Simulation summary

interstitial O in amorphous InGaZnO4 (cooled at 3 K/ps), at a site where it rests at charge 0 as a peroxide ion, with O bonded to Ga at 2.06 Å, In at 2.37 Å, In at 2.44 Å, and O bonded to Ga at 1.86 Å, In at 2.44 Å by HISS (remark: a learned potential made the glass; not checked against measurements, and a related check on crystals missed; a single hole may be bound too weakly; one site in one model) -> transition level ε(-2/-1) measured down from the CBM 1.75 eV, transition level ε(-2/-1) measured from the VBM 1.75 eV
Cl dopant at the O site of amorphous In-Zn-O with cation ratio In:Zn = 1:2, at an O site originally bonded to Zn at 1.95 Å, Zn at 2.03 Å, In at 2.12 Å, In at 2.51 Å by DFT (r2SCAN) (remark: a learned potential made the glass; not checked against measurements; one site in one model; in a larger cell the conduction band may take its electrons; includes a lasting rearrangement of the glass) -> transition level ε(-1/+1) measured down from the CBM -1.09 eV
fluorine-on-oxygen substitutional defect in amorphous indium-gallium-zinc oxide (In:Ga:Zn molar ratio of 3:2:1), at an O site originally bonded to Ga at 1.84 Å, In at 2.08 Å, In at 2.11 Å by DD-PBE0 (remark: a learned potential made the glass; not checked against measurements; one site in one model; includes a lasting rearrangement of the glass) -> transition level ε(-1/+1) measured down from the CBM -0.66 eV
interstitial O in amorphous In-Ga oxide (In:Ga = 2:1), at a site where it rests at charge 0 as a peroxide ion, with O bonded to Ga at 2.03 Å, In at 2.17 Å, In at 2.58 Å, and O bonded to Ga at 2.13 Å, In at 2.23 Å by HSE06 (relaxed in HSE06) (remark: a learned potential made the glass; not checked against measurements, and a related check on crystals missed; one site in one model) -> transition level ε(-1/0) measured down from the CBM -0.22 eV, transition level ε(-2/-1) measured down from the CBM 1.22 eV, transition level ε(-2/0) measured from the VBM 2.05 eV, transition level ε(-1/0) measured from the VBM 2.77 eV, transition level ε(-2/-1) measured from the VBM 1.33 eV
O-site vacancy in 1:1 In:Ga amorphous oxide (cation atomic ratio), 180-atom sample no. 1 by HSE06 (relaxed in HSE06) (remark: a learned potential made the glass; not checked against measurements; the RPA puts such levels lower in energy; corrected for the glass's own relaxation) -> E_CBM − ε(+2/0), each charge state in its own ground-state site -0.30 eV
O on N's site beside a vacancy of N in free-standing monolayer h-BN by hybrid DFT (HSE06) (remark: the conduction band edge is a weakly bound state; a charge is only barely stable; such values missed their lab check) -> transition level ε(+1/+2) measured down from the CBM 5.62 eV
N dopant at the O site of amorphous In-Ga-O with cation ratio In:Ga = 1:2, at an O site originally bonded to Ga at 1.84 Å, Ga at 1.88 Å, In at 2.17 Å by DD-PBE0 (remark: a learned potential made the glass; not checked against measurements, and a related check on crystals missed; a single hole may be bound too weakly; one site in one model; includes a lasting rearrangement of the glass) -> transition level ε(0/+1) measured down from the CBM 1.22 eV, transition level ε(0/+1) measured from the VBM 2.58 eV
O at an interstitial site in amorphous In-Zn oxide (In:Zn = 2:1 at. ratio), mean over sites by HSE06 (relaxed in HSE06) (remark: a learned potential made the glass; not checked against measurements, and a related check on crystals missed) -> transition level ε(-1/0) measured down from the CBM 0.18 eV, transition level ε(-2/-1) measured down from the CBM 1.00 eV, transition level ε(-2/0) measured from the VBM 1.41 eV, transition level ε(-1/0) measured from the VBM 1.81 eV, transition level ε(-2/-1) measured from the VBM 0.99 eV
nitrogen-on-oxygen substitutional defect in amorphous indium-gallium-zinc oxide (In:Ga:Zn molar ratio of 2:1:1), at an O site originally bonded to Ga at 1.84 Å, Zn at 1.86 Å, In at 2.14 Å by DD-PBE0 (remark: a learned potential made the glass; not checked against measurements, and a related check on crystals missed; a single hole may be bound too weakly; one site in one model) -> transition level ε(-1/0) measured down from the CBM 1.25 eV, transition level ε(-1/0) measured from the VBM 2.00 eV
O-site F dopant in a-In2O3, mean over sites by DD-PBE0 (remark: a learned potential made the glass; not checked against measurements; some sites trap no further electrons; some of its traps are shallow in r2SCAN, and may ionise in a larger cell) -> transition level ε(-1/+1) measured down from the CBM -0.92 eV
interstitial O in amorphous In-Ga-Zn oxide (In:Ga:Zn = 2:1:2), at a site where it rests at charge 0 as a peroxide ion, with O bonded to Zn at 1.99 Å, Zn at 2.05 Å, and O bonded to Ga at 2.10 Å, In at 2.24 Å, Zn at 2.25 Å by HISS (remark: a learned potential made the glass; not checked against measurements, and a related check on crystals missed; one site in one model) -> transition level ε(-2/0) measured down from the CBM 1.04 eV, transition level ε(-2/0) measured from the VBM 2.10 eV
V_O in amorphous In-Ga-Zn-O (In:Ga:Zn = 10:1:1 at. ratio), 177-atom sample no. 2 by HISS (remark: a learned potential made the glass; not checked against measurements) -> E_CBM − ε(+2/0), each charge state in its own ground-state site -0.45 eV
interstitial O in amorphous In-Ga-Zn oxide (In:Ga:Zn = 1:3:6), at a site where it rests at charge 0 as a peroxide ion, with O bonded to Ga at 1.92 Å, Zn at 2.23 Å, and O bonded to Ga at 1.92 Å, Ga at 1.94 Å by DD-PBE0 (remark: a learned potential made the glass; not checked against measurements, and a related check on crystals missed; a single hole may be bound too weakly; one site in one model; a lower form of another sort isn't counted) -> transition level ε(-1/0) measured down from the CBM 1.13 eV, transition level ε(-2/-1) measured down from the CBM 2.27 eV, transition level ε(-1/0) measured from the VBM 2.67 eV, transition level ε(-2/-1) measured from the VBM 1.53 eV
H at an interstitial site in amorphous Ga-Zn oxide (Ga:Zn = 2:1 at. ratio), 168-atom sample no. 2 by hybrid DFT (HSE06) (remark: a learned potential made the glass; not checked against measurements; the RPA puts such levels lower in energy) -> level depth EC − ε(+1/-1) with each charge at its own most stable site (charge -1 limited to the hydride form) -0.38 eV, E_CBM − ε(+1/-1), each charge state in its own ground-state site 0.04 eV
O at an interstitial site in amorphous In-Ga oxide (In:Ga = 1:5 at. ratio), at a site where it rests at charge 0 as a peroxide ion, with O bonded to Ga at 1.85 Å, Ga at 2.34 Å, and O bonded to Ga at 1.96 Å, In at 2.18 Å by DFT (r2SCAN) (remark: a learned potential made the glass; not checked against measurements, and a related check on crystals missed; the RPA puts such levels lower in energy; one site in one model; includes a lasting rearrangement of the glass) -> transition level ε(-2/0) measured down from the CBM 1.29 eV
self-trapped holes (a peroxide at charge +2) in amorphous In-Zn oxide (In:Zn = 1:3), on atoms within a few Å of an O site at the top of the valence band, originally bonded to Zn at 1.98 Å, Zn at 1.98 Å, In at 2.07 Å, Zn at 2.14 Å by HISS (remark: a learned potential made the glass; not checked against measurements, and a related check on crystals missed; one site in one model) -> transition level ε(0/+2) measured down from the CBM 1.76 eV, transition level ε(0/+2) measured from the VBM 1.27 eV
O_i in a-In-Ga-Zn-O (In:Ga:Zn = 2:3:1), at a site where it rests at charge 0 as a peroxide ion, with O bonded to Ga at 1.94 Å, In at 2.25 Å, Ga at 2.29 Å, and O bonded to In at 2.21 Å, In at 2.35 Å by DD-PBE0 (remark: a learned potential made the glass; not checked against measurements, and a related check on crystals missed; one site in one model) -> transition level ε(-2/0) measured down from the CBM 1.47 eV, transition level ε(-2/0) measured from the VBM 2.04 eV
O vacancy holding two H in amorphous In-Zn oxide (In:Zn = 5:1), mean over sites by hybrid DFT (HSE06) (remark: a learned potential made the glass; not checked against measurements; the RPA puts such levels lower in energy) -> transition level ε(0/+2) measured down from the CBM -1.22 eV, +2/0 defect level depth below the conduction band edge (positive = below EC), after any hop to a lower-energy site in each charge state -1.09 eV
an interstitial O2 molecule in amorphous In-Zn oxide (In:Zn = 1:5), at a site beside a void where it rests at charge 0 as a triplet O2 molecule, with O bonded to Zn at 2.27 Å, and O bonded to Zn at 2.34 Å, Zn at 2.50 Å by HSE06 (relaxed in HSE06) (remark: a learned potential made the glass; not checked against measurements, and a related check on crystals missed; one site in one model) -> transition level ε(-2/-1) measured down from the CBM 0.27 eV
O_i in a-In-Ga-Zn-O (In:Ga:Zn = 4:1:1), at a site where it rests at charge 0 as a peroxide ion, with O bonded to Ga at 1.94 Å, Zn at 2.11 Å, In at 2.47 Å, and O bonded to In at 2.25 Å, In at 2.29 Å by DD-PBE0 (remark: a learned potential made the glass; not checked against measurements, and a related check on crystals missed; a single hole may be bound too weakly; one site in one model) -> transition level ε(-1/0) measured down from the CBM 1.14 eV, transition level ε(-2/-1) measured down from the CBM 0.92 eV, transition level ε(-1/0) measured from the VBM 1.84 eV, transition level ε(-2/-1) measured from the VBM 2.06 eV
H_i in a-In-Ga-Zn-O (In:Ga:Zn = 3:1:2), mean over sites by DD-PBE0 (remark: a learned potential made the glass; not checked against measurements; some of its traps are shallow in r2SCAN, and may ionise in a larger cell) -> transition level ε(-1/+1) measured down from the CBM -0.59 eV, +1/-1 defect level depth below the conduction band edge (positive = below EC), after any hop to a lower-energy site in each charge state -0.60 eV
fluorine-on-oxygen substitutional defect in amorphous indium-gallium-zinc oxide (In:Ga:Zn molar ratio of 2:2:1), at an O site originally bonded to Ga at 1.83 Å, Zn at 1.99 Å, In at 2.18 Å by DFT (r2SCAN) (remark: a learned potential made the glass; not checked against measurements; one site in one model; in a larger cell the conduction band may take its electrons) -> transition level ε(-1/+1) measured down from the CBM -1.15 eV
O_i in a-In-Ga-Zn-O (In:Ga:Zn = 1:4:1), at a site where it rests at charge 0 as a peroxide ion, with O bonded to Ga at 2.06 Å, In at 2.26 Å, Zn at 2.29 Å, and O bonded to Ga at 1.97 Å, In at 2.17 Å by HSE06 (relaxed in HSE06) (remark: a learned potential made the glass; not checked against measurements, and a related check on crystals missed; the RPA puts such levels lower in energy; one site in one model) -> transition level ε(-2/0) measured down from the CBM 1.16 eV
nitrogen-on-oxygen substitutional defect in amorphous indium-gallium-zinc oxide (In:Ga:Zn molar ratio of 1:3:2), at an O site originally bonded to Ga at 1.79 Å, Zn at 1.94 Å, Zn at 2.10 Å, In at 2.41 Å by DD-PBE0 (remark: a learned potential made the glass; not checked against measurements, and a related check on crystals missed; a single hole may be bound too weakly; one site in one model; includes a lasting rearrangement of the glass) -> transition level ε(0/+1) measured down from the CBM 1.31 eV, transition level ε(0/+1) measured from the VBM 2.65 eV